Computed values

We ran r2SCAN+rVV10 on Li2SiSe3 (Cmc21) and found that its formation energy from the elements is -0.99 eV atom⁻¹.
We ran r2SCAN+rVV10 on GaTeCl (Pnnm) and found that its formation energy from the elements is -0.88 eV atom⁻¹.
We ran r2SCANh on PbCu16Mg8Si7Se24S8 (Cm) and found that its formation energy from the elements is -0.72 eV atom⁻¹.
We ran r2SCAN+U on AlMoO5 (C2/c) and found that its formation energy from the elements is -2.13 eV atom⁻¹.
We ran r2SCAN on Ba6Pt5Te11 (C2/m) and found that its formation energy from the elements is -1.27 eV atom⁻¹.
When ordered Sn0.125Ge0.875Te (R3m) is calculated with r2SCAN+rVV10, the formation energy from the elements is -0.07 eV atom⁻¹.
We ran r2SCAN+rVV10 on In2S3 (Pbcn) and found that its formation energy from the elements is -0.75 eV atom⁻¹. When In2S3 (I41/amd) is measured, the formation enthalpy is -85 kcal/mol (298 K).
We ran r2SCAN on Ag4TeO4(SO4) (C2/c) and found that its formation energy from the elements is -0.80 eV atom⁻¹.